When Be7 Hg1 Te8 in R3m, No. 160 is calculated with G0W0@r²SCAN (with r²SCAN's spin-orbit coupling added), the calculated lowest direct G₀W₀ quasiparticle gap including SOC is 1.77 eV and the calculated energy difference between the lowest direct and fundamental quasiparticle gaps (G₀W₀ including spin–orbit coupling) is 0.42 eV. We ran G0W0@r²SCAN (with r²SCAN's spin-orbit coupling added) on Be3 Cd1 Hg2 Te8 Zn2 in P-4, No. 81 and found that its calculated lowest direct G₀W₀ quasiparticle gap including SOC is 1.99 eV and its calculated energy difference between the lowest direct and fundamental quasiparticle gaps (G₀W₀ including spin–orbit coupling) is 0.00 eV. When As4 Be3 Ga4 Te4 Zn1 in P222₁, No. 17 is calculated with G0W0@r²SCAN (with r²SCAN's spin-orbit coupling added), the calculated lowest direct G₀W₀ quasiparticle gap including SOC is 2.28 eV and the calculated energy difference between the lowest direct and fundamental quasiparticle gaps (G₀W₀ including spin–orbit coupling) is 0.03 eV. We ran G0W0@r²SCAN (with r²SCAN's spin-orbit coupling added) on zinc pyroarsenate in C2/c, No. 15 and found that its calculated lowest direct G₀W₀ quasiparticle gap including SOC is 5.22 eV and its calculated energy difference between the lowest direct and fundamental quasiparticle gaps (G₀W₀ including spin–orbit coupling) is 0.14 eV. When Al1 In1 Sb2 in P-4m2, No. 115 is calculated with G0W0@r²SCAN (with r²SCAN's spin-orbit coupling added), the calculated lowest direct G₀W₀ quasiparticle gap including SOC is 1.17 eV and the calculated energy difference between the lowest direct and fundamental quasiparticle gaps (G₀W₀ including spin–orbit coupling) is 0.00 eV. When Pd2ThS4 in I41/a is calculated with G0W0@r²SCAN (with r²SCAN's spin-orbit coupling added), the calculated lowest direct G₀W₀ quasiparticle gap including SOC is 1.55 eV and the calculated energy difference between the lowest direct and fundamental quasiparticle gaps (G₀W₀ including spin–orbit coupling) is 0.03 eV. We ran G0W0@r²SCAN (with r²SCAN's spin-orbit coupling added) on Pb2 S4 Ti1 in Pbam, No. 55 and found that its calculated lowest direct G₀W₀ quasiparticle gap including SOC is 1.38 eV and its calculated energy difference between the lowest direct and fundamental quasiparticle gaps (G₀W₀ including spin–orbit coupling) is 0.10 eV. We ran G0W0@r²SCAN (with r²SCAN's spin-orbit coupling added) on β-bismuth niobate and found that its calculated lowest direct G₀W₀ quasiparticle gap including SOC is 4.01 eV and its calculated energy difference between the lowest direct and fundamental quasiparticle gaps (G₀W₀ including spin–orbit coupling) is 0.00 eV. When Bi2O3 in P4/nmm is calculated with G0W0@r²SCAN (with r²SCAN's spin-orbit coupling added), the calculated lowest direct G₀W₀ quasiparticle gap including SOC is 1.48 eV and the calculated energy difference between the lowest direct and fundamental quasiparticle gaps (G₀W₀ including spin–orbit coupling) is 0.49 eV. When KBiS2 in Fd-3m is calculated with G0W0@r²SCAN (with r²SCAN's spin-orbit coupling added), the calculated lowest direct G₀W₀ quasiparticle gap including SOC is 2.08 eV and the calculated energy difference between the lowest direct and fundamental quasiparticle gaps (G₀W₀ including spin–orbit coupling) is 0.22 eV. When Mg3Sb2As2O6F6 in Fmm2 is calculated with G0W0@r²SCAN (with r²SCAN's spin-orbit coupling added), the calculated lowest direct G₀W₀ quasiparticle gap including SOC is 6.12 eV and the calculated energy difference between the lowest direct and fundamental quasiparticle gaps (G₀W₀ including spin–orbit coupling) is 0.00 eV. We ran G0W0@r²SCAN (with r²SCAN's spin-orbit coupling added) on Bi2S3 in R-3m and found that its calculated lowest direct G₀W₀ quasiparticle gap including SOC is 0.66 eV and its calculated energy difference between the lowest direct and fundamental quasiparticle gaps (G₀W₀ including spin–orbit coupling) is 0.00 eV. We ran G0W0@r²SCAN (with r²SCAN's spin-orbit coupling added) on Cd1 S3 Sr2 in P2/m, No. 10 and found that its calculated lowest direct G₀W₀ quasiparticle gap including SOC is 3.70 eV and its calculated energy difference between the lowest direct and fundamental quasiparticle gaps (G₀W₀ including spin–orbit coupling) is 0.00 eV. We ran G0W0@r²SCAN (with r²SCAN's spin-orbit coupling added) on Br3 Cd2 Cl7 Tl6 in Pm, No. 6 and found that its calculated lowest direct G₀W₀ quasiparticle gap including SOC is 3.82 eV and its calculated energy difference between the lowest direct and fundamental quasiparticle gaps (G₀W₀ including spin–orbit coupling) is 0.08 eV. When Ca3 Cd1 O4 in Pm-3m, No. 221 is calculated with G0W0@r²SCAN (with r²SCAN's spin-orbit coupling added), the calculated lowest direct G₀W₀ quasiparticle gap including SOC is 3.93 eV and the calculated energy difference between the lowest direct and fundamental quasiparticle gaps (G₀W₀ including spin–orbit coupling) is 0.93 eV. When Ag2 Be1 S4 Sn1 in I-4, No. 82 is calculated with G0W0@r²SCAN (with r²SCAN's spin-orbit coupling added), the calculated lowest direct G₀W₀ quasiparticle gap including SOC is 2.15 eV and the calculated energy difference between the lowest direct and fundamental quasiparticle gaps (G₀W₀ including spin–orbit coupling) is 0.00 eV. When Bi2 O2 Sr5 in Pbam, No. 55 is calculated with G0W0@r²SCAN (with r²SCAN's spin-orbit coupling added), the calculated lowest direct G₀W₀ quasiparticle gap including SOC is 1.54 eV and the calculated energy difference between the lowest direct and fundamental quasiparticle gaps (G₀W₀ including spin–orbit coupling) is 0.00 eV. We ran G0W0@r²SCAN (with r²SCAN's spin-orbit coupling added) on Ge2 Si1 in Pmma, No. 51 and found that its calculated lowest direct G₀W₀ quasiparticle gap including SOC is 0.84 eV and its calculated energy difference between the lowest direct and fundamental quasiparticle gaps (G₀W₀ including spin–orbit coupling) is 0.01 eV. When F12 Mo1 Te1 in P2₁/m, No. 11 is calculated with G0W0@r²SCAN (with r²SCAN's spin-orbit coupling added), the calculated lowest direct G₀W₀ quasiparticle gap including SOC is 8.13 eV and the calculated energy difference between the lowest direct and fundamental quasiparticle gaps (G₀W₀ including spin–orbit coupling) is 0.00 eV. We ran G0W0@r²SCAN (with r²SCAN's spin-orbit coupling added) on Ca1 Pb1 S2 in I4₁/amd, No. 141 and found that its calculated lowest direct G₀W₀ quasiparticle gap including SOC is 1.75 eV and its calculated energy difference between the lowest direct and fundamental quasiparticle gaps (G₀W₀ including spin–orbit coupling) is 0.02 eV. We ran G0W0@r²SCAN (with r²SCAN's spin-orbit coupling added) on Hf1 O12 Sn4 Zr3 in P1, No. 1 and found that its calculated lowest direct G₀W₀ quasiparticle gap including SOC is 3.56 eV and its calculated energy difference between the lowest direct and fundamental quasiparticle gaps (G₀W₀ including spin–orbit coupling) is 0.09 eV. We ran G0W0@r²SCAN (with r²SCAN's spin-orbit coupling added) on Na2Sn3O7 in P-1 and found that its calculated lowest direct G₀W₀ quasiparticle gap including SOC is 4.89 eV and its calculated energy difference between the lowest direct and fundamental quasiparticle gaps (G₀W₀ including spin–orbit coupling) is 0.14 eV. We ran G0W0@r²SCAN (with r²SCAN's spin-orbit coupling added) on Se5 Te1 W3 in Cm, No. 8 and found that its calculated lowest direct G₀W₀ quasiparticle gap including SOC is 1.51 eV and its calculated energy difference between the lowest direct and fundamental quasiparticle gaps (G₀W₀ including spin–orbit coupling) is 0.25 eV. We ran G0W0@r²SCAN (with r²SCAN's spin-orbit coupling added) on Cd3BeS8 in R3 and found that its calculated lowest direct G₀W₀ quasiparticle gap including SOC is 3.07 eV and its calculated energy difference between the lowest direct and fundamental quasiparticle gaps (G₀W₀ including spin–orbit coupling) is 0.34 eV.